{"formula": "HfZrN₂", "sg": "C2/m", "case": "C at the N position (next to 2 Hf and 4 Zr), 25% C substitution", "xc": "DFT (r2SCAN)", "mean density of states in a window of roughly ±0.4 eV centred on EF [states/eV per atom]": 0.268}
{"formula": "NbWSe₄", "sg": "P3̄m1", "xc": "GFN1-xTB (tight binding)", "remark": "doubtful: it relaxed to a cell whose proportions differ from the given one's by over 8%", "mean density of states in a window of roughly ±0.4 eV centred on EF [states/eV per atom]": 0.583}
{"formula": "Co₄SiGe", "sg": "Pmc2₁", "xc": "DFT (PBE)", "mean density of states in a window of roughly ±0.4 eV centred on EF [states/eV per atom]": 0.985, "spin polarisation in the vicinity of the Fermi level [%]": -9.70, "max. atomic spin moment ms [μ_B]": 0.471}
{"formula": "NiRuSi₄", "sg": "P4/mmm", "xc": "DFT (PBEsol)", "mean density of states in a window of roughly ±0.4 eV centred on EF [states/eV per atom]": 0.352}
{"formula": "NiAl₇", "sg": "P1̄", "case": "neutral vacancy on the Al sublattice (next to 11 Al and 1 Ni), supercell size: 32 atoms", "xc": "DFT (r2SCAN)", "mean density of states in a window of roughly ±0.4 eV centred on EF [states/eV per atom]": 0.411}
{"formula": "WTiO₄", "sg": "Pnc2", "xc": "PW91+U", "mean density of states in a window of roughly ±0.4 eV centred on EF [states/eV per atom]": 0.632}
{"formula": "TiMo₃C₂N₂", "sg": "P3̄m1", "xc": "DFT (PBEsol)", "mean density of states in a window of roughly ±0.4 eV centred on EF [states/eV per atom]": 0.335}
{"formula": "antiperovskite La₃InC", "xc": "DFT-LDA", "mean density of states in a window of roughly ±0.4 eV centred on EF [states/eV per atom]": 0.763}
{"formula": "MnSTe", "sg": "Pca2₁", "xc": "DFT (PBEsol)", "mean density of states in a window of roughly ±0.4 eV centred on EF [states/eV per atom]": 0.833, "spin polarisation in the vicinity of the Fermi level [%]": -77.93, "max. atomic spin moment ms [μ_B]": 1.133}
{"formula": "shandite-type Ni₃Sn₂S₂", "case": "P at the S position, 25% P substitution", "xc": "DFT (PBEsol)", "mean density of states in a window of roughly ±0.4 eV centred on EF [states/eV per atom]": 0.555}
{"formula": "Au₅Sn", "sg": "R32", "xc": "DFT (PBE)", "mean density of states in a window of roughly ±0.4 eV centred on EF [states/eV per atom]": 0.281}
{"formula": "nickel", "case": "substitutional Ir, substituted fraction x = 1/27", "xc": "DFT (r2SCAN)", "mean density of states in a window of roughly ±0.4 eV centred on EF [states/eV per atom]": 1.125, "spin polarisation in the vicinity of the Fermi level [%]": -71.59, "max. atomic spin moment ms [μ_B]": 0.806}